Simulation summary

compound & functional & remark & thermochemical onset at 0 K [eV] \\
\hline
dissociative attachment (e + SbBr → Sb + Br⁻, gas phase) & PBE0-D3(BJ)//ωB97X-D3(BJ) & not checked against measurements & -0.55 \\